formula, case, method, remark, ¹¹⁵In isotropic hyperfine coupling constant [MHz], smallest-magnitude eigenvalue of the In-115 hyperfine matrix [MHz], principal hyperfine parameter Aii of ¹¹⁵In (second largest in magnitude) [MHz], principal ¹¹⁵In hyperfine coupling constant of greatest magnitude [MHz]
"InGaZnO4 (amorphous, low density, 4.75 g/cm³)", "In atom (neighbours O at 2.04, 2.06, 2.07 and 2.09 Å; nearest metal In at 3.04 Å; 2.32 Å from the defect) at an O vacancy (charge +1; the missing O was bonded to 2 In and 1 Ga; nearest metals Ga at 1.8 Å, In at 2.3 Å, In at 2.6 Å, Zn at 2.7 Å and Ga at 3.1 Å)", HSE06 on r²SCAN geometries, not checked against measurements; a learned potential made the glass; this method's Ga and In couplings were 30 to 70% too small in two measured radicals; the isotropic part lacks core polarization; this form is never the stable one in HSE06, 247, 233, 237, 272